Ag1 Ga5 Ru4 (space group P4/mmm) / r²SCAN / absorption cross section per particle volume (C_abs/V) for a small sphere immersed in water, 400 to 700 nm 17 μm²/μm³ / absorption cross section per particle volume (C_abs/V) for a small sphere immersed in water, 700 to 1350 nm 8.8 μm²/μm³
Nb1 P1 Tc1 (space group Pnma) / r²SCAN / absorption cross section per particle volume (C_abs/V) for a small sphere immersed in water, 400 to 700 nm 10 μm²/μm³ / absorption cross section per particle volume (C_abs/V) for a small sphere immersed in water, 700 to 1350 nm 4.1 μm²/μm³